Compound & Symmetry & Case & Theory & Remark & Result \\
\hline
monoclinic HfO2 & P21/c & Mn on Hf's site, charge +2, spin 5/2, about C1 symmetry, nucleus: O with 3 Hf at 2.05 to 2.12 Å, 5.23 Å from the atom with the most spin & PBEsol on HSE06 geometries & - & isotropic ¹⁷O hyperfine constant A_iso -1.82 MHz; b(¹⁷O) in A∥ = a + 2b -3.53 MHz; e²qQ/h for ¹⁷O -1.09 MHz; site spin magnetisation (Voronoi-cell integration) 0.116 electrons \\
V_O in amorphous In-Ga-Zn-O (In:Ga:Zn = 2:3:1 at. ratio) & - & N = 174 atoms, sample 3 & HSE06 (relaxed in HSE06) & a learned potential made the glass; not checked against measurements & migration energy for long-range transport measured from the global-minimum site, charge state +2 1.45 eV \\
a-InGaZnO₄ (low density, 5.53 g/cc) & - & O atom (bonded to 1 In, 1 Ga and 1 Zn; 3.26 Å from the defect) at interstitial H (charge -1; as a hydroxyl; nearest metals Zn at 2.6 Å, In at 2.8 Å, Ga at 2.9 Å, Ga at 2.9 Å and In at 3.1 Å) & HSE06 on r2SCAN geometries & such values missed their lab check; a learned potential made the glass; it may ionize in a larger cell; metals trap two of the electrons, and in HSE06 such forms are almost never as stable as charge +1 & ¹⁷O C_Q 4.95 MHz \\
the gas-phase dissociation SiMeI2 → SiMeI + I & - & - & CCSD(T)//ωB97X-D3(BJ) & not checked against measurements & energy required to break the bond at T = 0 K 1.84 eV \\
Ti(N(CH3)2)2(NH2) adsorbed on N/Ti-terminated TiN(100) & - & - & rev-vdW-DF2 & this method missed its lab check & formation energy ΔE_f with respect to solid titanium and gaseous CH₄, NH₃ and H₂ 0.35 eV \\
gaseous CHFCl⁻ & - & singlet, anion of: chlorofluoromethyl radical & ωB97X-D3(BJ) & - & C–H distance 1.110 Å; C–F distance 1.436 Å; C–Cl distance 1.960 Å; Cl–C–F angle 102 degrees; Cl–C–H angle 95 degrees; F–C–H angle 101 degrees \\
am-Ga₂O₃ & - & Ga atom (bonded to 5 O; 3.81 Å from the defect) at interstitial H (charge -1; as H on metal; nearest metals Ga at 1.5 Å, Ga at 2.9 Å, Ga at 2.9 Å, Ga at 3.0 Å and Ga at 3.3 Å) & LAK on r2SCAN geometries & such values missed their lab check; a learned potential made the glass; usually not the lowest form at this charge; the sign means little, as η is near 1 & C_Q(⁷¹Ga) 22.9 MHz \\
SiH₃SiH adspecies on the Si termination of tetragonal WSi₂(112) & - & - & rev-vdW-DF2 & - & net charge of the adsorbed species by Bader analysis 0.17 e; adsorption-induced work function shift Δφ for a surface area of 1.24 nm² per adsorbate -0.02 eV; maximum harmonic vibrational wavenumber of the adsorbate 2152 cm^-1 \\
TMA adsorbed on Cl-terminated Si(111) with one Cl per outermost Si atom & - & undissociated, 0.87 molecules/nm² & HSE06-D3//r2SCAN+rVV10 & not checked against measurements; at best metastable, as a reacted form is lower in r2SCAN+rVV10 & adsorption energy relative to ½ Al2Me6 0.11 eV \\
β-Si3N4(0001) with 6.0 NH2 and 6.0 NH per nm² & - & band of the bend of NH bonded to two Si (mixed with the antisymmetric Si-N stretch of NH bonded to two Si; the higher in wavenumber of 2 such; 9 modes per cell), 1.5 nm² cell & r2SCAN+rVV10 & such values missed their lab check in r2SCAN+rVV10 & harmonic wavenumber of the lowest mode in the band 1208 cm^-1; max. harmonic freq. in the band 1250 cm^-1; harmonic infrared absorption frequency for surface-normal polarisation 1250 cm^-1; harmonic wavenumber ν̃ probed by an in-plane electric field 1210 cm^-1 \\
the gas-phase reaction AuMe3(vtms) → AuMe3 + SiMe3(vinyl) & - & vtms: vinyltrimethylsilane & ωB97M(2)//PBE0-D3(BJ) & this method missed its lab check & bond dissociation enthalpy at 298 K 97.2 kJ mol⁻¹ \\
amorphous Al₂O₃ surface with an OH density of 7.2 nm⁻² & - & reaction O-H* + MoO2Cl2 → O-MoO2Cl* + HCl at a full inhibitor layer of acetic acid (bound by AcOH + OH* → C2H3O2* + H2O; 5.4 per nm²), less one molecule per cell,, 1.11 nm² supercell, gas pressure 10 Pa & transition-state theory on ωB97M-V//r2SCAN+rVV10 & not checked against measurements; one patch of a glass that a learned potential made; the reference layer relaxed to a lower form; the slab has a lower form; with estimated vibrations & log10 of the site-normalised net rate (s⁻¹) at 250 °C, parallel reactions not considered -3.4; log10 of the site-normalised net rate (s⁻¹) at 400 °C, parallel reactions not considered -2.8; log10 of the site-normalised net rate (s⁻¹) at 550 °C, parallel reactions not considered -2.4 \\
wurtzite AlN with oxygen substituted on 12.5% of anion sites and a compensating cation-vacancy concentration of 4.17% of cation sites & - & supercell of Al₄₆N₄₂O₆, σ_ij = 0 for all components & r2SCAN+rVV10 & this method missed its lab check & k_t^2 6.6 % \\
gaseous MoO(NH2) & - & name: amidooxomolybdenum & ωB97X-D3(BJ) & - & q_Hirshfeld(Mo) 0.54 e; q_Hirshfeld(O) -0.39 e; Hirshfeld fragment charge of the amide (NH2) ligand -0.15 e; net Hirshfeld spin population at the Mo site 2.89; net Hirshfeld spin population at the O site 0.04; Hirshfeld spin population ρ_s(amido) 0.07 \\
amorphous In-Ga-Zn-O (In:Ga:Zn = 2:1:2) & - & O atom (bonded to 1 In and 2 Ga; 3.67 Å from the defect) at interstitial H (charge +1; as a hydroxyl; nearest metals In at 2.5 Å, Ga at 2.7 Å, In at 2.7 Å, In at 2.9 Å and Ga at 2.9 Å) & LAK on r2SCAN geometries & such values missed their lab check; a learned potential made the glass & ¹⁷O C_Q 4.08 MHz \\
fluorine incorporated in place of oxygen in an amorphous Ga-Zn-O network (Ga-to-Zn ratio of 1 to 2) & - & 3-fold O site, pre-defect distances 1.83/1.85 Å to Ga and 1.99 Å to Zn & HSE06 & a learned potential made the glass; not checked against measurements; one site in one model & transition level (+/-) below E_c -0.46 eV \\
polar orthorhombic (Pca21) ZrO2 with Ce on 6.25% of the cation sites & - & (111) film at +2% biaxial strain, one quasi-random Zr30Ce2O64 cell & r2SCAN & not checked against measurements & mean strain-clamped static permittivity, electronic plus ionic 30.5; κ along the surface normal of the film (static, fixed strain) 29.6; ⟨ε_∞⟩ 5.15; low-frequency dielectric constant along [100], the long axis, at constant strain 23.7; ε_22^S (static) 33.0; low-frequency dielectric constant along [001], the polar axis, at constant strain 34.9 \\
first transition state in the aqueous cleavage of the Si-N bond of Si(NHSiH3)(OSiH3)(OH)-NHSiH3 (a cluster model of silicon oxynitride) by water (helped by H3PO4) & - & 3 further explicit waters, etchant at 1 mol/L, associative path; at this point: Si-O forms & ωB97M-V/SMD//B3LYP-D4 & - & bond order (Wiberg) of the Si–N linkage to the departing fragment 0.56; central Si atomic charge (IAO) 1.83 e; charge of the departing N atom in the intrinsic atomic orbital basis -0.97 e; Wiberg index for the partially formed Si-O bond 0.17 \\
amorphous SiO₂ film on a β-Ga₂O₃(010) substrate & - & mean line of the regular O atoms inside the amorphous SiO2 in a stack & HSE06 ΔSCF & one small model of the interface; includes this model's interface dipole & core-level O 1s binding energy (from the valence band maximum of β-Ga2O3, calibrated to one measured line) 528.89 eV \\
4H polytype of SiC (P6₃mc) with nitrogen substituted for 2.08% of its carbon atoms (1.0×10²¹ dopants per cm³) & - & periodic neutral impurity centers of 3m symmetry, pseudo-cubic site with a first shell of 4 Si, pristine r2SCAN lattice vectors, non-SOC calculation & LAK on r2SCAN geometries & not checked against measurements; another form is close in energy, and other methods may prefer it & Fermi energy referenced to the CBM (RBA, dopant-free host, same electron density) 0.324 eV; D(E_F) for rigid bands of the pure host at matched electron density 6.7e+21 per eV per cm³ \\
OH-terminated amorphous SiO₂ (4.1 OH nm⁻²) & - & I atom (in H2ISi; bonded to Si; accepting an H bond from O) of the adsorbed product of the step O-H* + SiH2I2 → O-SiH2I* + HI, surface coverage 0.69 nm⁻² & r2SCAN ΔSCF on r2SCAN+rVV10 geometries & its lab check passed, but had no case like this; one small patch, and a learned potential made the glass; the surface is metastable, as it has a lower form; the product may have lower forms & BE(I 3d5/2) relative to E_vac of the surface prior to adsorption (single-line experimental calibration) 626.34 eV \\
Si dangling bond back-bonded to three Si atoms near the HfO₂/Si(001) interface & - & 0.6 Å into the Si from interface 1, the upper (001) face of Si against HfO2, total charge 0, reaction: Si• + H2 → Si-H + H & HISS + transition-state theory with a kT/h prefactor & one path at one site in one model; the released atom ends up bonded, not free; the same calculation in HSE06 missed its lab check & base-10 logarithm of the zero-point-corrected forward rate in s⁻¹ at 125 °C 0.9; base-10 logarithm of the zero-point-corrected forward rate in s⁻¹ at 400 °C 6.0; decadic logarithm of the ZPVE-corrected rate constant of the reverse reaction in s⁻¹ at 125 °C 5.0; decadic logarithm of the ZPVE-corrected rate constant of the reverse reaction in s⁻¹ at 400 °C 8.4 \\
wurtzite AlN & P63mc & As on N's site, charge +2, spin 1, about Cs symmetry, nucleus: Al with 3 N at 1.83 to 1.85 Å and 1 As at 2.37 Å, 2.37 Å from the atom with the most spin, mean of 2 alike & r2SCAN on HSE06 geometries & - & ²⁷Al C_Q 16.1 MHz; site spin magnetisation (Voronoi-cell integration) 0.069 electrons \\
gas-phase dissociation Si(OMe)2(OiPr)⁻ → Si(OMe)(OiPr)⁻ + OCH3 & - & - & ωB97M-V//ωB97X-D3(BJ) & not checked against measurements & E_diss at 0 K 4.49 eV \\